| Compound | Symmetry | Method | Remark | Enthalpy of mixing ΔH<sub>mix</sub> from the P3m1 end members Al<sub>2</sub>Se<sub>3</sub> and Al<sub>2</sub>S<sub>3</sub> [meV per atom] |
|---|---|---|---|---|
| ordered Al<sub>2</sub>Se<sub>0.5</sub>S<sub>2.5</sub> | #8 | LDA | doubtful: it includes the strain energy of another functional's geometry | 1.485 |